Computed values

According to PBEsol, monoclinic Ru2GeSi in No. 4 has a formation enthalpy of -0.49 eV atom⁻¹. According to HSE06@PBE, the (0 1 0) surface plane of monoclinic GaAlO3 in No. 9 (film 8.4 angstroms in thickness) has an ionization potential (IP) of 8.46 eV. At the PBEsol level, a neutral vacant germanium site in quartz-type germanium oxide (27 atoms/cell) shows a total magnetic moment per cell of 4 Bohr magnetons. According to PBE, tetragonal Cd2TeSe in No. 115 has a Hill-averaged shear modulus G_H of 14.36 GPa, a Hill-averaged Young's modulus of 38.68 GPa, an alloy formation enthalpy from the F-43m parent compounds CdTe and CdSe of 13.55 meV atom⁻¹, a ν_H of 0.347, a longitudinal sound speed in the polycrystalline material of 3.367 km/s and a speed of sound (shear waves, polycrystal) of 1.629 km/s. According to PBE, a boron atom occupying a zinc lattice site in orthorhombic Mg3Zn2O5 in No. 71 (substitution level 1/10) has a computed largest spacing between adjacent energy levels near the Fermi level of 2.213 eV and a computed electronic gap between occupied and empty levels of 0.000 eV. According to PBE, a (001) film of YNi (about 11 Å thick, with Si for the outermost Ni) has a density of electronic states g(E) within roughly 0.2 eV on either side of the Fermi level of 0.844 states/eV per atom. According to r2SCAN, the (11-20) surface of MgS2 in R-3m (4.0 Å film) has an electron affinity χ of 3.82 eV. According to r2SCAN, a neutral Mg vacancy in MgCdHgSe3 in P3m1 (24-atom cell, from the pure elements) has an energy of formation of 5.11 eV. According to r2SCAN, orthorhombic IrCuAl2 in No. 67 has a density of electronic states g(E) within roughly 0.2 eV on either side of the Fermi level of 0.072 states/eV per atom. According to PBE+D3(BJ), a two-dimensional structure of 4H-tin(IV) sulfide (layer count 1) has an electron affinity χ of 5.19 eV. Experiment gives SnS2 (P-3m1) an electron affinity of 4.24 eV. According to WC, orthorhombic Ni2Pd2Pt2Si3 in No. 38 has a computed electronic band gap of 0.00 eV. According to GFN1-xTB (tight binding), orthorhombic AlGa3As3Sb in No. 25 has an average volume per atom of 24.6 A^3/atom. At the r2SCAN level, an antimony atom occupying a selenium lattice site (site 1 of 4) in orthorhombic NbWMo2Se8 in No. 25 (substitution level 1/16) (remark: doubtful: it includes the strain energy of another functional's geometry) shows a substitution energy E_sub of 2.14 eV. According to PBE, tetragonal WGeSi in No. 107 has an average volume per atom of 14.6 A^3/atom. According to r2SCAN, the (11-20) surface of SrAlSnH in P3m1 (4.5 Å film) has a γ_surf of 0.78 J/m². At the PBE level, monoclinic InGa5As3Sb3 in No. 8 shows an average volume per atom of 27.8 A^3/atom. At the HSE06 level, Ru2Sb2TeS in P21 shows a computed electronic band gap of 1.35 eV. According to LDA, a neutral K vacancy (4-fold site) in K3TaO8 in I-42m (24-atom cell, from the pure elements) (remark: doubtful: it includes the strain energy of another functional's geometry) has an energy of formation of 4.42 eV. According to PBEsol, hexagonal In2GaAlO6 in No. 187 has a unit-cell parameter a of 3.291 Å and a cell parameter along the c axis of 11.97 Å. According to PBE, a strontium atom occupying a barium lattice site in double perovskite Ba2LiOsO6 (12.5% Sr substitution) has a total magnetic moment per cell of 0.076 Bohr magnetons and a largest on-site spin moment of 0.008 Bohr magnetons. At the HSEsol level, a bismuth atom occupying a selenium lattice site in trigonal SnSSe in No. 156 (-1.2% biaxial strain in the (0001) plane, 1/9 doping) shows a largest on-site spin moment of 0.267 Bohr magnetons. According to HSE06, In4ScAlAs4N2 in P3m1 has a computed electronic band gap of 0.00 eV. According to PBEsol, a zinc atom occupying a gallium lattice site in tetragonal InGaAl2N4 in No. 111 (+1% biaxial strain in the (001) plane, 1/4 doping) has a substitution energy E_sub of 2.42 eV. According to r²SCAN+D3(BJ), alpha-SnO in P4/nmm has a unit-cell parameter a of 3.801 Å and a cell parameter along the c axis of 4.772 Å. In experiments on it, a = 3.79, c = 4.83 Å (romarchite).